DFT results

We ran r2SCAN+rVV10 on CaSO4 (Pnma) and found that its bulk modulus is 54 GPa. In the lab, CaSO4 (anhydrite) shows a bulk modulus of 54.9 GPa (298 K, adiabatic, isotropic average).